Simulation summary

| Formula | Symmetry | Case | Functional | DOS near E_F (about ±0.4 eV) [states/eV per atom] |
|---|---|---|---|---|
| monoclinic TaW₃S₅Te₃ | #6 | Se_S defect (site 2 of 5), 1 in 10 | r2SCAN-L | 0.336 |